The initial uptake of MoO2Cl2 after the inhibitor butylphosphonic acid (100 Pa; a layer with a one-molecule gap in each cell wherever it stays) on Mo(110) (clean) vs. a-TiO2 (4.1 OH nm⁻²) (precursor at 10 Pa) was studied in transition-state theory on rev-vdW-DF2//r2SCAN+rVV10 (no better than guessing on published processes) (remark: this method missed its lab check on sticking probabilities; first steps on ideal surfaces, not a film's selectivity; one patch of a glass that a learned potential made; this approach missed its lab check on selectivity), where its log10(R_Mo(110)/R_TiO2) for uptake at 250 °C equals -2.4.